GGA-PBEsol run on Ti6CN2(0 0 1) surface [P4_2/mnm], 13.7 Å film finished: near-Fermi-level density of states (DOS, window half-width ≈ 0.2 eV) = 0.756 states/eV per atom
HSE run on Fe4Ni5, (100)-oriented film, about 11 Å thick ({110} on the underlying cubic axes), with Mn for the outermost Fe finished: near-Fermi-level density of states (DOS, window half-width ≈ 0.2 eV) = 0.228 states/eV per atom, spin polarization near the Fermi level = 7.73 %, largest single-site spin moment (m_max) = 4.174 μ_B
HSE run on Ca2Pd2Bi(0 1 0) surface [C2/c], 11.3 Å film finished: near-Fermi-level density of states (DOS, window half-width ≈ 0.2 eV) = 0.292 states/eV per atom
r²SCAN run on IrRhZnSi(1 1 0) surface [F-43m], 8.4 Å film finished: near-Fermi-level density of states (DOS, window half-width ≈ 0.2 eV) = 0.443 states/eV per atom
HSE run on Ti2Pt3 [Cmcm], (001) surface, 9.2 Å film finished: near-Fermi-level density of states (DOS, window half-width ≈ 0.2 eV) = 0.427 states/eV per atom
GGA-PBEsol run on MgScPd4Ga2(10-10) surface [R-3m], 5.1 Å film finished: near-Fermi-level density of states (DOS, window half-width ≈ 0.2 eV) = 0.476 states/eV per atom
mBEEF run on Au3In4Sb2(0 1 0) surface [Immm], 9.4 Å film finished: near-Fermi-level density of states (DOS, window half-width ≈ 0.2 eV) = 0.347 states/eV per atom
r2SCAN+rVV10 run on Ag3Sn(10-10) surface [P6_3/mmc], 10.3 Å film (remark: doubtful) finished: near-Fermi-level density of states (DOS, window half-width ≈ 0.2 eV) = 0.393 states/eV per atom
GGA-PBEsol run on RhAgTe4 [P2/m], (100) surface, 5.1 Å film finished: near-Fermi-level density of states (DOS, window half-width ≈ 0.2 eV) = 0.742 states/eV per atom
r²SCAN run on Mo3Al8(1 0 0) surface [C2/m], 13.5 Å film finished: near-Fermi-level density of states (DOS, window half-width ≈ 0.2 eV) = 0.398 states/eV per atom
GGA-PBEsol run on MgSc3Ir2, (110)-oriented film, about 9 Å thick (on the ordered crystal's own axes), with Ni for the outermost Ir (remark: doubtful) finished: near-Fermi-level density of states (DOS, window half-width ≈ 0.2 eV) = 0.733 states/eV per atom
HSE run on RhCo2(0 0 1) surface [P4/nmm], 10.4 Å film finished: near-Fermi-level density of states (DOS, window half-width ≈ 0.2 eV) = 0.551 states/eV per atom, spin polarization near the Fermi level = -56.50 %, largest single-site spin moment (m_max) = 2.164 μ_B
HSE run on HfRuCoAl(1 1 0) surface [F-43m], 8.6 Å film finished: near-Fermi-level density of states (DOS, window half-width ≈ 0.2 eV) = 0.320 states/eV per atom
PBEsol+SOC run on NpIrSn [P-62m], (10-10) surface, 6.3 Å film finished: near-Fermi-level density of states (DOS, window half-width ≈ 0.2 eV) = 2.264 states/eV per atom, largest single-site spin moment (m_max) = 3.403 μ_B, largest absolute orbital contribution to an atom's magnetic moment = 3.516 μ_B
GGA-PBEsol run on Cu2InSn(1 0 0) surface [Pmmn], 8.2 Å film (remark: doubtful) finished: near-Fermi-level density of states (DOS, window half-width ≈ 0.2 eV) = 0.475 states/eV per atom
HISS run on Y4Ru3Ni(1 0 0) surface [I4/mmm], 11.9 Å film finished: near-Fermi-level density of states (DOS, window half-width ≈ 0.2 eV) = 0.441 states/eV per atom
BEEF-vdW run on TiTa2Ge6, (001)-oriented film, about 14 Å thick ({0001} on the underlying hexagonal axes) finished: near-Fermi-level density of states (DOS, window half-width ≈ 0.2 eV) = 0.702 states/eV per atom
HSE run on Y6Al2C(1 1 1) surface [Fm-3m], 22.1 Å film finished: near-Fermi-level density of states (DOS, window half-width ≈ 0.2 eV) = 0.555 states/eV per atom
r²SCAN run on Ta5Pd [Cmmm] finished: near-Fermi-level density of states (DOS, window half-width ≈ 0.2 eV) = 0.836 states/eV per atom
WC run on Ta2W [I4/mmm] finished: near-Fermi-level density of states (DOS, window half-width ≈ 0.2 eV) = 0.933 states/eV per atom, mean magnitude of the group velocity on the Fermi surface = 5.301 10⁵ m/s
GGA-PBEsol run on MoGeSi(1 1 0) surface [P4/mmm], 9.2 Å film finished: near-Fermi-level density of states (DOS, window half-width ≈ 0.2 eV) = 0.526 states/eV per atom
rVV10 run on As3Se4 [R-3m] finished: near-Fermi-level density of states (DOS, window half-width ≈ 0.2 eV) = 0.484 states/eV per atom
GGA-PBEsol run on MgZrPdZn(1 1 0) surface [F-43m], 4.6 Å film finished: near-Fermi-level density of states (DOS, window half-width ≈ 0.2 eV) = 0.748 states/eV per atom
r²SCAN run on Ru2Rh2NiAl5(1 1 0) surface [P4mm], 8.4 Å film finished: near-Fermi-level density of states (DOS, window half-width ≈ 0.2 eV) = 0.444 states/eV per atom